DFT results

With r2SCAN+rVV10, we obtain for tris(acetylacetonato)iridium adsorbed on a full inhibitor layer of (dimethylamino)trimethylsilane (bound by SiMe3(NMe2) + H* → SiC3H9* + C2H7N; 0.7 per nm²) on methylated amorphous SiO2 (a model of SiOCH), with 2.8 Si-CH3 and 1.4 OH per nm² (1.45 nm² cell) (remark: not checked against measurements; crowded by its periodic images; one patch of a glass that a learned potential made; the slab may have a lower form) a molecular adsorption energy (negative if bound) of -0.98 eV.